{"formula": "Cu3HgZn", "sg": "C2/c, monoclinic", "xc": "PET-OMat-S (machine-learned potential)", "remark": "without LO-TO splitting", "ω_max(Γ) [cm^-1]": 197}
{"formula": "KIrO2", "sg": "P-3m1, trigonal", "xc": "r²SCAN", "Debye temperature from elastic wave velocities [K]": 360.1}
{"formula": "LiMgSc8Ag2Zn4", "sg": "P2/m", "xc": "WC", "remark": "doubtful: it includes the strain energy of another functional's geometry", "ΔHf [eV/atom]": -0.24}
{"formula": "La6AgAuO12", "sg": "C2/m, monoclinic", "case": "-4.5% (001) biaxial strain, out-of-plane dimension fixed", "xc": "HSE06", "nearest-neighbor distance averaged over all atoms [Å]": 2.125, "minimum first-shell distance around Ag [Å]": 1.943, "first-shell Ag bond distance (max.) [Å]": 1.943}